First-principles data

DFT-HSE06 gives nitrogen on the oxygen site with added fluorine near the interface of a-Al₂O₃ on a-InGaZnO₄ (at a depth of 6.5 Å in amorphous InGaZnO₄ from interface 1) (remark: one site in one model; includes a wider rearrangement of the stack; an unsure charge correction; its depth differs with its charge; not checked against measurements) a reaction energy for defect passivation using F₂ molecules as source or sink of atoms, Fermi level at the middle of the amorphous InGaZnO₄ band gap (exothermic negative) of -3.63 eV and a reaction energy of passivation by HF with release of 1/2 H₂, Fermi level at midgap of amorphous InGaZnO₄ (negative = exothermic) of -0.73 eV.